Computed values

crystal; system; functional; remark; result
amorphous InGaZnO4 quenched at 270 K/ps; "O atom (bonded to 1 In, 1 Ga and 1 Zn; 3.56 Å from the defect) at an O vacancy (charge +2; the missing O was bonded to 1 In, 1 Ga and 1 Zn; nearest metals Zn at 2.0 Å, In at 2.3 Å, Ga at 2.5 Å, Zn at 3.1 Å and In at 3.3 Å)"; r2SCAN meta-GGA; "such values missed their lab check; a learned potential made the glass"; "quadrupole coupling C_Q of ¹⁷O 4.63 MHz; field-gradient asymmetry η 0.08"
amorphous In-Ga-Zn oxide (In:Ga:Zn = 2:1:1); O atom (bonded to 2 In, 1 Ga and 1 Zn at 1.90 to 2.29 Å), defect-free, quenched sample 3; r²SCAN with semicore states; "such values missed their lab check; a learned potential made the glass"; quadrupole coupling C_Q of ¹⁷O -2.98 MHz